First-principles data

formula & system & method & remark & result \\
\hline
a single Bi adatom on bare NiAl(110) & - & transition-state theory on RPBE with r2SCAN+rVV10's prefactor & the same calculation in r2SCAN+rVV10 missed its lab check on barriers & jump rate per path along the easiest diffusion direction at 25 °C 270000 s⁻¹; jump rate per path along the easiest diffusion direction at 100 °C 6.4e+06 s⁻¹; jump rate per path along the easiest diffusion direction at 250 °C 2.3e+08 s⁻¹; jump rate per path along the easiest diffusion direction at 400 °C 1.7e+09 s⁻¹ \\
(0001)-oriented α-Al2O3 with its surface hydroxylated to 15.3 bridging OH per nm² & Ti atom (in ClTi; bonded to Cl, and to 3 O of the surface) of the adsorbed product of the step O-H* + (O)2TiCl2* → (O)3TiCl* + HCl (earlier: TiCl4 binds at O-H and loses Cl as HCl, then the grafted group loses Cl as HCl to another O-H), 0.73 nm⁻² coverage & r2SCAN on r2SCAN+rVV10 geometries & the product may have lower forms; less sure, as electrons probably drifted into a level that the hole pulls down & QTAIM charge of Ti in the presence of the core hole, including the hole's charge 1.97 e; adsorbate's uptake of Bader electrons in response to core ionisation (overstates the charge transfer) 0.95 \\
hydroxylated rutile SnO2(110) at terminal and bridging OH coverages of 4.7 and 4.7 per nm² & reaction O-H* + WF6 → O-WF5* + HF (first ligand exchange), cell cross-section 1.29 nm² parallel to the surface & ωB97M-V//r2SCAN+rVV10 & r2SCAN+rVV10 missed its lab check on barriers; sensitive to the slab's thickness & energy barrier measured from an intermediate 0.83 eV; saddle-point energy relative to the separated reactants -0.44 eV; reverse reaction barrier measured from an intermediate 0.85 eV; overall barrier height, largest energy difference between any state and a later, higher one, counting desorption 1.08 eV \\
B on Ta's site in amorphous Ta50C25N25 & mean over sites & PBEsol on r2SCAN geometries & not checked against measurements; a learned potential made the glass; some hops differ from the host atom's; only 1 site gave a value; sites were chosen for an easy hop of the host's atom & dopant–vacancy pair binding energy, adjacent Ta vacancy, positive if attractive -0.53 eV; activation energy of the vacancy hop relative to that of Ta itself (difference in barriers minus vacancy binding) 0.38 eV \\